DFT results

Q: What does rSCAN give for ScPb₂SbO₆ (No. 139)?
A: The calculated band gap is 3.23 eV.